Simulation summary

Ru solute at the Σ9 (221)[1-10] STGB in bcc Mo, occupying Mo lattice sites, 1.12 solutes per nm² / r2SCAN meta-GGA / shortest Ru–Mo interatomic distance 2.40 Å / Bader charge on the ruthenium solute -0.98 e / Δδn (normal expansion, relative to clean GB) -0.02 Å